Compound & Case & Method & r(In-N), bond formed, in the product geometry [Å] & r(In-H), bond formed, in the product geometry [Å] \\
\hline
H-precovered InN(000$\bar{1}$) & reaction InCH3(g) + H* → InH(CH3)* (insertion in a surface bond) at a surface N atom, H coverage of 3/4 monolayer, surface supercell of 1.30 nm² & r2SCAN+rVV10 & 2.29 & 1.75 \\